[DFT-r2SCAN] β-Ga2O3 (space group C2/m), C on O's site next to Zn on Ga's site, charge +3, at a 4-fold site of Ga and a 3-fold site of O, C1 symmetry, atom: the defect's C, with 3 O as neighbours: largest eigenvalue of the on-site force-constant matrix (all other atoms held fixed) = 74.9 eV/Å², second-largest eigenvalue of the single-atom Hessian (all other atoms frozen) = 61.9 eV/Å², on-site force constant along the softest direction (all other atoms fixed) = 21.2 eV/Å²
[DFT-r2SCAN] SiO2 on Si(111), Si dangling bond (backed by three Si, a centre of the Pb family) near the interface, 1.1 Å into the Si from interface 1 (remark: one site in one model; the same calculation in HSE06 failed its lab check): effective correlation energy U_eff at charge state 0 = 0.91 eV
[r²SCAN+rVV10] hydroxylated α-Al2O3(0001) slab carrying 15.3 bridging OH groups per square nanometer of surface, surface O atom (bonded to H and Al, and to W of the adsorbate; donating an H bond to O; 0.5 Å above the adsorbate-free surface's top heavy atom) beside intact adsorbed WF6, coverage 0.73 per nm² (remark: a bond of the surface opens): O-H bond distance = 1.05 Å, O-Al bond distance = 2.03 Å, r(O_surf–W_ads) = 1.96 Å, H···O hydrogen-bond length (as donor) = 1.54 Å
[ωB97X-D3(BJ)] gaseous TaF5, name: tantalum pentafluoride: vibrational zero-point energy = 0.305 eV, ω_min (harmonic) = 106 1/cm, maximum harmonic wavenumber ν̃_max = 744 1/cm